DFT results

| Crystal | Space group | System | Theory | Unit cell dimension a [Å] | Cell parameter along the c axis [Å] | Density ρ [g/cc] | avg. NN distance r$_{NN}$ [Å] | Shortest W–X distance (X in the first shell) [Å] | Maximum first-shell W–neighbour separation r$_{max}$ [Å] |
|---|---|---|---|---|---|---|---|---|---|
| WMoN$_{2}$ | #164 | +1% uniaxial strain parallel to [0001] | DFT-PBEsol | 2.822 | 5.758 | 12.87 | 2.172 | 2.170 | 2.170 |